Computed values

Q: What does DFT (r2SCAN) give for DyFe2Ge2 (space group I4/mmm)?
A: The occupation n_4p per Ge atom is 3.2 and the E<sub>F</sub>-referenced center of mass of the occupied Ge 4p partial DOS is -3.43 eV.

Q: What does hybrid DFT (HSE06) give for NiPtAu2 (space group R3m)?
A: The computed energy band gap is 0.0 eV.

Q: What does DFT (r2SCAN) give for CrFeIr2 (space group Pmmm)?
A: The plasma frequency is 4.01 eV, the Fermi-surface rms average of v<sub>F</sub> is 4.16 ×10⁵ m/s, the figure of merit ρ<sub>0λ</sub> is 13.5 ×10⁻¹⁶ Ω m², the smallest intraband plasma frequency is 3.95 eV, the largest principal plasma frequency is 4.05 eV and the best-axis ρλ is 12.9 ×10⁻¹⁶ Ω m².

Task: estimate the DFT (r2SCAN) result for Rh<sub>2</sub>PdS<sub>4</sub> (space group Fd-3m).
Answer: Pd 4d contribution to N(E<sub>F</sub>) in states per eV per Pd atom 1.01, Rh 4d contribution to N(E<sub>F</sub>) in states per eV per Rh atom 0.56 and S 3p contribution to N(E<sub>F</sub>) in states per eV per S atom 0.51

Q: What does r²SCAN+rVV10 give for InOCl (space group Pmmn)?
A: The stiffness coefficient c<sub>11</sub> is 137 GPa, the stiffness coefficient c<sub>12</sub> is 47.5 GPa, the stiffness coefficient c<sub>13</sub> is 16.1 GPa, the stiffness coefficient c<sub>22</sub> is 129 GPa, the stiffness coefficient c<sub>23</sub> is 14.7 GPa and the stiffness coefficient c<sub>33</sub> is 27.0 GPa.

Task: estimate the DFT (r2SCAN) result for Zr2TiPd9 (space group P4/mmm).
Answer: principal component of the electric field gradient at the zirconium site -0.02 ×10²¹ V/m², principal component of the electric field gradient at the titanium site 1.39 ×10²¹ V/m², (V<sub>xx</sub> − V<sub>yy</sub>)/V<sub>zz</sub> at the Ti site 0.00, unsigned quadrupole coupling constant (QCC) of Ti 8.30 MHz and max. NQR freq. (Ti) 1.78 MHz

Task: estimate the r²SCAN shifted to the HSE06 gap result for SnTiAg<sub>2</sub>S<sub>4</sub> (space group Pmn2<sub>1</sub>).
Answer: computed blueshift of the absorption onset from the bandgap 0.04 eV, photon energy at which the direct absorption coefficient reaches 10 μm⁻¹ 2.09 eV, α<sub>direct</sub> at λ = 589 nm 11 per μm and ideal solar conversion efficiency of a 0.5 micron thick PV cell without phonon-assisted absorption 24.5 %

Q: What does DFT (r2SCAN) give for Y<sub>6</sub>As<sub>2</sub>P<sub>3</sub>S (space group C2/m)?
A: The stiffness coefficient c<sub>11</sub> is 199 GPa, the stiffness coefficient c<sub>12</sub> is 31.7 GPa, the stiffness coefficient c<sub>13</sub> is 35.6 GPa, the stiffness coefficient c<sub>22</sub> is 169 GPa, the stiffness coefficient c<sub>23</sub> is 66.8 GPa and the stiffness coefficient c<sub>33</sub> is 164 GPa.